Calculations on a pair made of a Ca substitutional on Zr and a N substitutional on O in monoclinic zirconium dioxide (charge +2, spin 1/2, on the O site with 3 Zr at a mean 2.09 Å, about C1 symmetry, nucleus: Zr with 7 O at 2.03 to 2.27 Å and 1 N at 2.58 Å, 2.58 Å from the atom with the most spin) with DD-PBE0 on HSE06 geometries (remark: the isotropic part is numerically unsure by about 3 MHz; the isotropic part lacks core polarization) yield an isotropic ⁹¹Zr HFCC of -12.0 MHz.

With DFT-HSE06, we obtain for a pair made of a Ga substitutional on Hf and a La substitutional on Zr in HfZrO4 (HZO) [Pc] (polar orthorhombic phase, Hf and Zr in alternate (001) planes, charge -1, spin 1/2, about C1 symmetry, nucleus: Zr with 7 O at 2.05 to 2.30 Å, 2.15 Å from the atom with the most spin) (remark: this charge is never the stable one; the isotropic part is numerically unsure by about 3 MHz; the isotropic part lacks core polarization) an isotropic ⁹¹Zr HFCC of 14.6 MHz.